Simulation summary

Formula; Symmetry; System; Theory; Remark; Result
orthorhombic AuAl(010); Pnma, #62; t_film = 7.0 Å; HSE06; -; workfunction 4.24 eV
tetragonal NaAlPo₂(101); I4/mcm, #140; t_film = 10.7 Å; mBEEF; -; E_vac − E_CBM 3.66 eV
InSn2Se4; I-42d; (110) surface, 3.5 Å film; PET-MAD-S 1.6 (machine-learned potential); -; surface energy γ 0.42 J/m2
fergusonite lutetium orthoniobate(110); C2/c, #15; t_film = 14.0 Å; r2SCAN+D3(BJ); doubtful: it includes the strain energy of another functional's geometry; surface energy γ 1.48 J/m2
Ga2Te5; Cmc21; sheet, 2 layers; LDA; doubtful; E_vac − E_CBM 4.03 eV
Cs3KHf4Te8; R3m; -; PET-OMat-S (machine-learned potential); -; average volume per atom 34.1 A^3/atom
orthorhombic Sr₂ZnPAs(110); Cmc2₁, #36; t_film = 12.2 Å; PBEsol; -; surface energy γ 0.95 J/m2
hexagonal barium silicide (BaSi₂); P6/mmm, #191; (101̄1) surface plane, t_film = 14.5 Å; r2SCAN; -; workfunction 3.06 eV
monoclinic Ca₃Ag₈Ga; Cm, #8; neutral gallium-on-calcium antisite (next to 12 Ag and 4 Ca), calculated in a cell of 36 atoms; r2SCAN; -; "mean outward displacement of first-shell atoms from the defect site -0.050 Å; maximum change in position of a host atom 0.278 Å"
KAuSe; Cmcm; (010) surface, 12.2 Å film; r2SCAN; -; E_vac − E_CBM 2.25 eV
ZrTi3Se12; Cm; -; GFN1-xTB (tight binding); -; calculated electronic band gap 0.29 eV
Zr2Sn; Pnma; (100) surface, 8.9 Å film; HSE06; -; workfunction 3.62 eV